| formula | symmetry | case | theory | net magnetic moment of the simulation cell (spin only) [Bohr magnetons] | largest on-site spin moment [Bohr magnetons] |
|---|---|---|---|---|---|
| MgCdGe2P4 | I-4 | Si substituting for P, 1 in 16 | r2SCAN meta-GGA | 1 | 0.271 |